BaLaAgS2Se (space group Cmcm) by PET-MAD-S 1.6 (machine-learned potential) → formation energy -1.93 eV atom⁻¹